First-principles data

Mo2C on InAlAs2(001) by r2SCAN with HSE06 band edges (remark: this method failed a lab check: a barrier's change between two contacts on one III–V crystal; this method failed a lab check: a barrier's change between two nitrides or other such compounds on Si or Ge) → electron barrier 0.58 eV, hole barrier 0.78 eV
tetragonal CdSiAs2(110) covered by tetragonal AgInS2(110), fit 3 by r2SCAN+rVV10 (remark: this method missed its lab check) → valence offset (film less substrate) -0.55 eV, conduction offset (film less substrate) -0.87 eV
interface of Al0.75In0.25As with Ge (substrate: Al0.75In0.25As(110)) by HSE06 + spin-orbit coupling (remark: this method failed a lab check: barrier for electrons) → electron barrier from the first layer into the second -0.527 eV
SnS/WSi2N4 bilayer by r2SCAN+rVV10 → binding energy 17.82 meV/Å², spacing 3.424 Å, interface dipole 0.226 eV
BeAl2O4(101) (olivine structure)–Pt(001) interface by r2SCAN+rVV10 (remark: this method failed a lab check: a work of adhesion's change between two substrates) → work of separation 1.69 J/m², work of adhesion (at most twice the metal's surface energy) 1.69 J/m², contact angle 109 degrees
I4/mmm ZrH2(112) on Cmc21 BaMgF4(010) by r2SCAN+rVV10 (remark: this method failed a lab check: work of separation) → work of separation 0.72 J/m²
P41212 SiO2(101) on monolayer SnS2, which rearranged by r2SCAN+rVV10 (remark: an idealized interface; this method failed its lab check) → inverse interface capacitance with relaxed ions -0.7 m²/F, added equivalent oxide thickness with relaxed ions -0.3 Å
F-43m SiC(111)B on I-42d MgSiAs2(100) by r2SCAN+rVV10 → work of separation 2.82 J/m², shortest distance across 1.85 Å, interface dipole 1.08 eV